Computed values

PBEsol ΔSCF on r2SCAN+rVV10 geometries predicts that an F atom (bonded to C; one of 2 alike) of intact adsorbed CHF3 on fluorinated monoclinic HfO2(-111), with 18.3 F per nm² (coverage 0.76 per nm²) (remark: not checked against measurements; the surface is metastable, as it has a lower form) has a chemical shift ΔEb of the fluorine 1s binding energy relative to fluorine bonded to carbon in CHF₃ vapour of -0.24 eV.
PBEsol ΔSCF on r2SCAN+rVV10 geometries gives a surface C atom (bonded to 3 H, and to O of the adsorbate; level with the adsorbate-free surface's top heavy atom) beside reacted O3 (turned into CH3O3 (with CH3 from the slab, on Si)) on amorphous SiO₂ terminated with 2.1 OSiMe3 and 2.1 OH per nm² (coverage = 0.69/nm2) (remark: its lab check passed, but had no case like this; one small patch, and a learned potential made the glass; the surface is metastable, as it has a lower form; other products may be lower) a C 1s binding energy (referenced to the vacuum level of the adsorbate-free surface, calibrated to one measured line) of 291.05 eV.
HSE gives vacant N site near the boundary between Al₂O₃ and Al₀.₂₅Ga₀.₇₅N(0001) (in Al₀.₂₅Ga₀.₇₅N, 0.9 Å from interface 2 (Al₀.₂₅Ga₀.₇₅N (0001̄), N face, against Al₂O₃), 1 Al + 3 Ga neighbours) (remark: one site in one model; the defect moves or rebonds away from this site; includes a wider rearrangement of the stack; not converged with the cell's size; this method missed its lab check) an effective correlation energy U_eff at charge state +2 of -0.50 eV.
r2SCAN+rVV10 gives Pt_2/NiAl(110) (clean surface) (not reacted with the substrate) (remark: this method missed its lab check) an E(heaped or upright) − E(flat-lying) of 3.19 eV.